First-principles data

compound & symmetry & system & functional & remark & result \\
\hline
MgZnCd$_{2}$O$_{4}$ & Amm2 & - & SCAN & - & electron effective mass 0.19 m₀ \\
In$_{3}$GaSe$_{4}$ & P3m1 & neutral gallium-site vacancy, supercell size: 32 atoms & PBE+D3(BJ) & - & average displacement of first-nearest-neighbor atoms away from the defect site -0.530 Å; largest host-atom relaxation distance 1.173 Å \\
NbMoS$_{4}$ & P$\bar{6}$m2 & substitutional rhenium impurity at the molybdenum site, +3% (0001) epitaxial strain, dopant fraction 1/4 & rVV10 & - & DOS near E$_{F}$ (about ±0.4 eV) 0.465 states/eV per atom \\
GeSi$_{2}$C$_{2}$Sn & P3m1 & substitutional aluminum impurity at the silicon site (site 2 of 4), 1 of 12 replaced & optB88-vdW & doubtful: it includes the strain energy of another functional's geometry & ΔE$_{sub}$ -0.19 eV \\
FeNbSe$_{4}$ & Cm & two-dimensional (2D) nanosheet, 2-layer & PBE+D3(BJ) & doubtful & mean distance to the closest neighbouring atom 2.440 Å; geometric thickness (center to center of the outermost atoms) 9.677 Å; average interlayer spacing 6.275 Å \\
Mg$_{6}$AsP$_{2}$Br$_{3}$ & R32 & - & PBEsol & doubtful & static dielectric constant ε$_{0}$ 12.2 \\
Pb$_{4}$SnSe$_{3}$Te$_{2}$ & R3m & - & PBE & - & calculated band gap E$_{g}$ 0.43 eV \\
In2Sb2TeSe5 & - & sheet & HSE06 & doubtful: it includes the strain energy of another functional's geometry & ΔE$_{mix}$ vs. isostructural 2D InSbTe$_{3}$ and 2D InSbSe$_{3}$ 21.00 meV atom⁻¹ \\
hcp rhenium & P6$_{3}$/mmc & neutral vacancy, 36-atom supercell, referenced to the pure elements & PBE & - & defect formation energy 3.47 eV \\
HfZrS$_{4}$ & C2/m & - & PET-OMat-S (machine-learned potential) & doubtful: it includes the strain energy of another functional's geometry & formation energy -1.55 eV/atom \\
BeTiB & P$\bar{6}$m2 & neutral beryllium-site vacancy, 24-atom supercell, referenced to the pure elements & MACE-MPA-0 (machine-learned potential) & - & defect formation energy 2.06 eV \\
CaNiGeH & P4/nmm & - & PBEsol & - & DOS near E$_{F}$ (about ±0.2 eV) 0.359 states/eV per atom \\
W & - & (110) film, about 11 Å thick & PBE & - & DOS near E$_{F}$ (about ±0.2 eV) 0.720 states/eV per atom \\
Na$_{2}$Be$_{2}$O$_{3}$ & P2$_{1}$/c & substitutional mercury impurity at the sodium site, 1 of 8 replaced & PBEsol & doubtful: the moment doesn't fit the electron count, so bands are partly filled on this k-mesh & net spin magnetisation per cell 0.623 μ_B; max. atomic spin moment m$_{s}$ 0.102 μ_B \\
nevskite (bismuth monoselenide) & - & - & PBE+D3 & - & calculated ε(lowest unoccupied) − ε(highest occupied) 0.000 eV \\
Li$_{4}$Si$_{2}$PN$_{3}$ & Amm2 & - & PBEsol & - & hole conductivity effective mass (directional harmonic mean) 0.895 m₀; maximum zone-centre vibrational frequency of the computational cell 1194 cm-1 \\